α-lithium aluminate, Cd substitutional on Li, site fraction 1/16 by DFT-PBEsol (remark: doubtful: it includes the strain energy of another functional's geometry) → substitution energy 6.53 eV
IrS2 (Pnma), P substituting for S (site 4 of 4), 1 in 32 by DFT (r2SCAN) (remark: doubtful: it includes the strain energy of another functional's geometry) → substitution energy 0.70 eV
orthorhombic hafnium titanate (Pmma, no. 51), Pd substitutional on Ti, site fraction 1/4 by DFT (r2SCAN) → substitution energy 9.56 eV
cubic trinickel silicide (Pm-3m, no. 221), Ga substitutional on Si, site fraction 1/8 by PET-OMat-S (machine-learned potential) → substitution energy 0.59 eV